DFT results

Calculations on BaTa2O3(PO4)2 (space group R-3m) with r²SCAN yield a m*$_{DOS}$ (electrons) of 1.2 m0, a CB effective density of states at room temperature of 3.5e+19 per cm³, an energy separation to the next conduction band of 0.18 eV, an effective mass of a hole (m*$_{h}$) of 2.1 m0, a valence band DOS mass of 7.3 m0 and an effective DOS N$_{v}$ (T = 300 K) of 4.9e+20 per cm³.

Calculations on cesium uranium vanadium bromide (CsUVBr$_{6}$) (space group #149) with r²SCAN+U+rVV10 yield an electron effective mass in the ab plane of 10 m0 and a m$_{e}$* along c of 14 m0.

With r²SCAN, we obtain for NbCoNiIn intermetallic (space group #216) a G of 74.3 GPa, a Young's modulus E of 195 GPa, a Poisson ratio (ν) of 0.31, a density of 9.23 g/cc, a bulk modulus of 171 GPa and a universal anisotropy factor A$_{U}$ of 0.85.

With r²SCAN+rVV10, we obtain for cesium manganese plutonium sulfide (CsMnPuS$_{3}$) (space group #63) a net magnetic moment μ of 0.00 μ_B/atom.

Calculations on C$_{6}$H$_{8}$BrNO (space group #14) with r²SCAN+rVV10 yield a ΔE$_{f}$ of -0.27 eV per atom.

Calculations on Ba$_{3}$Ag$_{2}$Ga$_{9}$ intermetallic (space group #71) with r²SCAN yield a mean Ba Bader volume of 25.3 Å^3, a mean Ag Bader volume of 23.2 Å^3 and a mean Ga Bader volume of 22.0 Å^3.

With r²SCAN, we obtain for monoclinic dimagnesium diborate a hole effective mass m$_{h}$* at 11° from the (100) normal of 12 m0, a hole effective mass at 11° from the c axis of 21 m0 and a m$_{h}$* (∥ b) of 34 m0.

With r²SCAN+rVV10, we obtain for potassium sodium gallium bromide (K$_{3}$Na$_{2}$GaBr$_{6}$) (space group #12) a ΔE$_{f}$ of -1.65 eV per atom.